{"formula": "CuIn3P2S2", "sg": "P-4m2", "xc": "r2SCAN", "ion-clamped dielectric constant (r²SCAN)": 9.91}
{"formula": "Im-3m Ta(110) on Pm-3m FeCo(110)", "xc": "r²SCAN+rVV10", "work of separation (WoS) [J m⁻²]": 5.24, "d_min (film–substrate) [Å]": 2.60, "contact potential across the interface [eV]": -0.0117}
{"formula": "Al0.125Ga0.875N/In0.0625Al0.1875Ga0.75N on GaN(0001)", "xc": "HSE06+SOC", "remark": "this method failed a lab check: barrier for holes", "ΔEv (Al0.125Ga0.875N relative to In0.0625Al0.1875Ga0.75N) [eV]": -0.0513}
{"formula": "Pb(001)/MgF2(100) interface", "xc": "r²SCAN+rVV10 with HSE06 band edges", "n-type Schottky barrier height [eV]": 1.91}
{"formula": "Zr2Mn3Ni", "sg": "R-3m", "xc": "r2SCAN", "in-plane strain for the best simple symmetry-conserving match to the nickel (111) substrate [%]": 5.8}
{"formula": "amorphous Ta1O1.82N0.45 on 4H-SiC", "xc": "r²SCAN with hybrid band edges", "remark": "a learned potential made the glass; this method failed a lab check: barrier for electrons", "ΔEc (Ta1O1.82N0.45 relative to 4H-SiC) [eV]": -0.0500}
{"formula": "Fe(110)/anatase-structured TiO2(101) interface", "xc": "r²SCAN+rVV10 with HSE06 band edges", "n-type Schottky barrier height [eV]": 0.142}
{"formula": "Mg(10-10) (P63/mmc)/Ni3Sn4(100) (C2/m)", "xc": "r²SCAN+rVV10", "d_min (film–substrate) [Å]": 2.49}
{"formula": "Sb2Te3(0001) (R-3m)/RbErO2(10-14) (R-3m)", "xc": "r²SCAN+rVV10", "work of separation (WoS) [J m⁻²]": 0.328, "d_min (film–substrate) [Å]": 3.32, "interface dipole potential step ΔV [eV]": 0.898}
{"formula": "Mn2Au(110) (I4/mmm)/Al(111) (Fm-3m)", "xc": "r²SCAN+rVV10", "work of separation (WoS) [J m⁻²]": 2.92, "d_min (film–substrate) [Å]": 2.67, "contact potential across the interface [eV]": 0.453}
{"formula": "Nb3Te(110) (Pm-3n)/K2S(110) (Fm-3m)", "xc": "r²SCAN+rVV10", "d_min (film–substrate) [Å]": 2.58, "interface dipole potential step ΔV [eV]": 1.97}
{"formula": "MgO(100) (Fm-3m)/ZrGeO4(001) (I41/a)", "xc": "r²SCAN+rVV10", "work of separation (WoS) [J m⁻²]": 0.981, "d_min (film–substrate) [Å]": 1.91, "interface dipole potential step ΔV [eV]": -1.59}
{"formula": "Al(111) (Fm-3m)/Mo5Si3(110) (I4/mcm)", "xc": "r²SCAN+rVV10", "work of separation (WoS) [J m⁻²]": 3.46, "d_min (film–substrate) [Å]": 2.58, "contact potential across the interface [eV]": -0.516}
{"formula": "CdSe(100) (F-43m)/SrTiO3(100) (Pm-3m)", "xc": "r²SCAN+rVV10", "work of separation (WoS) [J m⁻²]": 0.667, "d_min (film–substrate) [Å]": 2.18, "interface dipole potential step ΔV [eV]": 2.03}
{"formula": "P63/mmc Ta4AlC3(0001) on P63/mmc YSF(0001)", "xc": "r²SCAN+rVV10 with HSE06 band edges", "remark": "this method failed a lab check: a barrier's change between two metals on one substrate", "n-type Schottky barrier height [eV]": 0.751, "p-type Schottky barrier height [eV]": 2.78}
{"formula": "AlAs(110) (F-43m) covered by LaH2(110) (Fm-3m)", "xc": "r²SCAN+rVV10 with HSE06 band edges", "remark": "this method failed a lab check: a barrier's change between two metals on one substrate", "n-type Schottky barrier height [eV]": 0.221, "p-type Schottky barrier height [eV]": 1.76}